formula  symmetry  theory  result
Ni2FeScC  P4/mmm  r2SCAN  Ni-site Vzz -1.58 ×10²¹ V/m²; η of the EFG at Ni 0.57; Ni quadrupolar coupling constant CQ (absolute value) 6.21 MHz; highest Ni NQR frequency 3.27 MHz; C-site Vzz -0.55 ×10²¹ V/m²; η of the EFG at C 0.00
Ir2RuHf  P4/mmm  r2SCAN  absorptive part ε2 of the interband dielectric function averaged from 800 to 2500 nm 42
Ca2Al  I4/mmm  r2SCAN  ratio of absorption cross-section to particle volume for a small sphere suspended in water at wavelengths of 400 to 700 nm 39 μm²/μm³; ratio of absorption cross-section to particle volume for a small sphere suspended in water at wavelengths of 700 to 1350 nm 6.0 μm²/μm³
SbNS2F6  C2/m  HSE06  calculated smallest valence-to-conduction band separation at the same k-point 3.45 eV; calculated SOC-corrected band gap 3.42 eV; calculated smallest direct gap including spin–orbit coupling (SOC) 3.44 eV